compound  symmetry  case  theory  result  experimental value
K3Ta3O12B2  P-62m  temperature: 300, grain: 20  DFT (r2SCAN)  lattice thermal conductivity along the most conductive direction at 300 K (BTE, r2SCAN) 4.62 W/(m K); mean κ_lat at 300 K with no phonon–isotope scattering (r2SCAN phonon BTE) 2.53 W/(m K); four-phonon (4ph) share of scattering among the phonons responsible for heat transport at 300 K from the Peierls–Boltzmann equation in r2SCAN 17.0 %; phonon mean free path at 50% cumulative lattice thermal conductivity at 300 K (BTE, r2SCAN) 8.0 nm; r2SCAN-BTE κ_l ∥ a at 300 K 1.46 W/(m K); phonon thermal conductivity along b at 300 K from r²SCAN Boltzmann transport calculations 1.46 W/(m K)  -
YScO3  P63cm  temperature: 300  DFT (r2SCAN)  lattice thermal conductivity along the most conductive direction at 300 K (BTE, r2SCAN) 11.85 W/(m K); mean κ_lat at 300 K with no phonon–isotope scattering (r2SCAN phonon BTE) 11.68 W/(m K); four-phonon (4ph) share of scattering among the phonons responsible for heat transport at 300 K from the Peierls–Boltzmann equation in r2SCAN 3.3 %; phonon mean free path at 50% cumulative lattice thermal conductivity at 300 K (BTE, r2SCAN) 68.9 nm; r2SCAN-BTE κ_l ∥ a at 300 K 11.85 W/(m K); phonon thermal conductivity along b at 300 K from r²SCAN Boltzmann transport calculations 11.85 W/(m K)  YScO3 (cubic sesquioxide, Ia-3): thermal conductivity = 4.1 W/(m K) (single crystal, undoped)
Al2BeSiN4  I-4  temperature: 300  DFT (r2SCAN)  lattice thermal conductivity along the most conductive direction at 300 K (BTE, r2SCAN) 136.50 W/(m K); mean κ_lat at 300 K with no phonon–isotope scattering (r2SCAN phonon BTE) 133.76 W/(m K); four-phonon (4ph) share of scattering among the phonons responsible for heat transport at 300 K from the Peierls–Boltzmann equation in r2SCAN 2.0 %; phonon mean free path at 50% cumulative lattice thermal conductivity at 300 K (BTE, r2SCAN) 179.9 nm; r2SCAN-BTE κ_l ∥ a at 300 K 136.50 W/(m K); phonon thermal conductivity along b at 300 K from r²SCAN Boltzmann transport calculations 136.50 W/(m K)  -
ZnSnN2  Pmc21  -  r2SCAN+rVV10  lattice thermal conductivity along the most conductive direction at 300 K (BTE, r2SCAN) 64.85 W/(m K); Δκ_L/κ_L from natural to isotopically pure composition (r2SCAN+vdW, 300 K) 18.8 %  -
calcium ferrite-type CaAl2O4  Pnma  -  DFT (r2SCAN)  lattice thermal conductivity along the most conductive direction at 300 K (BTE, r2SCAN) 22.20 W/(m K); r2SCAN-calculated κ_ph/CLTE at T = 300 K 1.74 MW/m  -
Sn6Hg  Cmcm  temperature: 300  r2SCAN+rVV10  lattice thermal conductivity along the most conductive direction at 300 K (BTE, r2SCAN) 2.02 W/(m K); mean κ_lat at 300 K with no phonon–isotope scattering (r2SCAN phonon BTE) 1.41 W/(m K); relative weight of four-phonon processes in the scattering of heat-conducting phonons at 300 K from r2SCAN with van der Waals interactions 29 %; phonon mean free path at 50% cumulative lattice thermal conductivity at 300 K (BTE, r2SCAN) 10.3 nm; r2SCAN-BTE κ_l ∥ a at 300 K 2.02 W/(m K); phonon thermal conductivity along b at 300 K from r²SCAN Boltzmann transport calculations 1.33 W/(m K)  -
Zn2Cu3AsO6  R-3c  temperature: 300  DFT (r2SCAN)  lattice thermal conductivity along the most conductive direction at 300 K (BTE, r2SCAN) 8.52 W/(m K); mean κ_lat at 300 K with no phonon–isotope scattering (r2SCAN phonon BTE) 8.26 W/(m K); four-phonon (4ph) share of scattering among the phonons responsible for heat transport at 300 K from the Peierls–Boltzmann equation in r2SCAN 13.2 %; phonon mean free path at 50% cumulative lattice thermal conductivity at 300 K (BTE, r2SCAN) 62.6 nm; r2SCAN-BTE κ_l ∥ a at 300 K 8.52 W/(m K); phonon thermal conductivity along b at 300 K from r²SCAN Boltzmann transport calculations 8.52 W/(m K)  -
SnMg2O4  Cmmm  temperature: 300  r2SCAN+rVV10  lattice thermal conductivity along the most conductive direction at 300 K (BTE, r2SCAN) 13.44 W/(m K); mean κ_lat at 300 K with no phonon–isotope scattering (r2SCAN phonon BTE) 8.34 W/(m K); four-phonon (4ph) share of scattering among the phonons responsible for heat transport at 300 K from the Peierls–Boltzmann equation in r2SCAN 8.6 %; phonon mean free path at 50% cumulative lattice thermal conductivity at 300 K (BTE, r2SCAN) 14.7 nm; r2SCAN-BTE κ_l ∥ a at 300 K 5.93 W/(m K); phonon thermal conductivity along b at 300 K from r²SCAN Boltzmann transport calculations 5.17 W/(m K)  -